compound  space group  method  result
LiMnCl3  R-3  r²SCAN+U+rVV10  theoretical density 2.76 g cm⁻³; energy above the lowest-energy combination of other phases 9 meV atom⁻¹
Y3InS6  Cmc21, no. 36  DFT (r2SCAN)  theoretical density 4.03 g cm⁻³; energy above the lowest-energy combination of other phases 13 meV atom⁻¹; cohesive energy (E_coh) 5.23 eV per atom